Simulation summary

Task: estimate the r2SCANh result for Lu<sub>2</sub>W<sub>3</sub>O<sub>12</sub> (lutetium tungstate) [No. 230].
Answer: calculated direct gap E<sub>g</sub>^dir 5.99 eV, volumetric mass density 5.82 g/cm3 and E<sub>hull</sub> (compound itself excluded from the hull) 48 meV atom⁻¹

Task: estimate the r2SCANh result for T2-MgAl<sub>2</sub>C<sub>2</sub> [No. 164].
Answer: calculated direct gap E<sub>g</sub>^dir 3.96 eV, volumetric mass density 3.00 g/cm3 and E<sub>hull</sub> (compound itself excluded from the hull) -36 meV atom⁻¹

Q: What does HSE06 give for BePtS [No. 29]?
A: The calculated direct gap E<sub>g</sub>^dir is 0.50 eV, the volumetric mass density is 6.89 g/cm3 and the E<sub>hull</sub> (compound itself excluded from the hull) is 502 meV atom⁻¹.

Task: estimate the HSE06 result for Ca<sub>2</sub>Hf<sub>2</sub>OF<sub>12</sub> [No. 8].
Answer: calculated direct gap E<sub>g</sub>^dir 6.22 eV